Simulation summary

RbFeSbF6 in P1
functional: r2SCAN+U
volume: 17 Å³ per atom